crystal; space group; theory; absorption threshold for vertical transitions at α = 1 μm⁻¹ [eV]; computed blueshift of the absorption onset from the bandgap [eV]; absorption threshold for vertical transitions at α = 10 μm⁻¹ [eV]; direct contribution to the absorption coefficient at 589 nm [per μm]; ideal solar cell efficiency for a 0.5 μm thick absorber with direct absorption only [%]
Bi(SO4)F; Pnma; r2SCAN shifted to the HSE06 gap; 5.75; 0.04; 5.94; 0.00; 0.0
H-type La2Si2O7; -; r2SCAN shifted to the HSE06 gap; 6.67; 0.12; 7.12; 0.00; 0.0
MgV2I6; C2/m, no. 12; r2SCAN+U+rVV10 shifted to the HSE06 gap; 3.76; 0.03; 4.80; 0.00; 0.3
SrPbI4; P2/m, no. 10; r2SCAN shifted to the HSE06 gap with spin–orbit coupling; 2.95; 0.05; 3.14; 0.00; 5.0
C11H21NO7; P21, no. 4; r2SCAN+rVV10 shifted to the HSE06 gap; 5.99; 0.56; 6.57; 0.00; 0.0
SrCl2F8; I422, no. 97; r2SCAN shifted to the HSE06 gap; 5.65; 0.25; 6.39; 0.00; 0.0
C4H4Mn3O10P2; P-1, no. 2; r2SCAN+U+rVV10 shifted to the HSE06 gap; 4.92; 0.13; 6.64; 0.00; 0.0
CsNaGa2Cl8; R-3; r2SCAN+rVV10 shifted to the HSE06 gap; 6.16; 0.03; 6.56; 0.00; 0.0